First-principles data

the tetragonal GaIr2LaGe (100) surface [P4/nmm, no. 129] (10.5 Å thick film) was studied in DFT-HSE06, where its work function equals 3.72 eV.

the tetragonal GaRhZr4 (100) surface [I422, no. 97] (6.6 Å thick film) was studied in DFT-PBEsol, where its work function equals 3.56 eV.

the monoclinic CrWV3 (001) surface [C2/m, no. 12] (17.5 Å thick film) was studied in N12, where its work function equals 3.47 eV.

the orthorhombic BiIn2Sr (100) surface [Pmmn, no. 59] (9.7 Å thick film) was studied in DFT-PBEsol, where its work function equals 3.47 eV.

Within DFT-r2SCAN, a thin (110)-oriented layer of Zn2ZrMg (thickness of about 12 Å, with substitution of the outermost Mg by Li) is found to have a work function of 4.25 eV.

the trigonal VTi3C2Sb2 (11-20) surface [P3m1, no. 156] (6.4 Å thick film) was studied in DFT-PBEsol, where its work function equals 4.06 eV.

A thin (110)-oriented layer of PdPtSc2 (thickness of about 9 Å, with substitution of the outermost Pd by Ni) was studied in HISS+SOC, where its work function equals 3.61 eV.

Within DFT-r2SCAN, the cubic IrZrScMg (110) surface [F-43m, no. 216] (9.4 Å thick film) is found to have a work function of 3.95 eV.

the tetragonal Cu4Pt5W (110) surface [P4/mmm, no. 123] (5.9 Å thick film) was studied in DFT-HSE06, where its work function equals 5.13 eV.

The (100) surface of TaRh2Ni [I4/mmm] (7.7 Å film) was studied in AM05, where its work function equals 4.32 eV.

the tetragonal Cu2HfSi2 (100) surface [I4/mmm, no. 139] (5.5 Å thick film) was studied in HLE17, where its work function equals 5.08 eV.

A thin (100)-oriented layer of AlGaZn2La (~10 Å thick ({100} of the parent tetragonal lattice), outermost Al replaced by Sn) was studied in DFT-HSE06, where its work function equals 3.94 eV.